Compound, Space group, System, Theory, Computed E_g^dir [eV]
rhombohedral NaSbSeTe (11-20), "R3m, No. 160", thickness t = 8.4 Å, DFT-PBEsol, 1.180
InGaS2, R3m, "sheet, 3 layers", DFT-HSE06, 2.059